Simulation summary

compound	case	functional	result
aqueous [Ti(C2H4NO2)(OH)3(H2O)]	distorted octahedral, singlet, ligand bound by 1 amine N and 1 carboxyl O; ligand, in any protonation state: glycinate	B3LYP-D4/C-PCM with no outer waters	d(Ti–O_carboxyl) 2.026 Å; Ti–N(amine) bond length 2.247 Å; shortest distance from Ti to a coordinated hydroxide oxygen 1.835 Å; maximum Ti–O bond length to a hydroxide ligand 1.852 Å; titanium–water bond length 2.289 Å
[TiO(C3H4O4)(H2O)4]²⁺ complex in water	distorted octahedral, singlet, ligand bound by 1 carboxyl O, protonated at carboxyl O ×2; ligand, in any protonation state: malonate	B3LYP-D4/C-PCM with no outer waters	d(Ti–O_carboxyl) 2.364 Å; Ti–O distance (terminal oxo) 1.611 Å; distance from Ti to the nearest coordinated water oxygen 2.062 Å; longest Ti–O(H2O) bond 2.094 Å